First-principles data

| Crystal | System | Functional | Remark | Mean Br-Ge ICOHP (added Br bonded to 1 Ge) [eV] | Mean Br-Ge bond order ICOBI (added Br bonded to 1 Ge) |
|---|---|---|---|---|---|
| Br/Ge(100), coverage 7.8 Br nm⁻², adsorbed on the clean p(2×2) buckled-dimer reconstruction | 1.28 nm² cell | r²SCAN+rVV10 | a rebuilt layer, which a real surface needn't reach; from a provisional projection | -5.72 | 0.91 |